Formula; Case; measured; Method; Result
fcc cobalt metal; (110) surface, film 8.6 angstroms in thickness; bulk Co (A1, Fm-3m): band gap = 0 eV (metallic, no gap); PBE; theoretical band gap 0.00 eV
NaAlSi; film, in (100) orientation,, thickness ≈ 8 Å; -; LDA; electron affinity 3.48 eV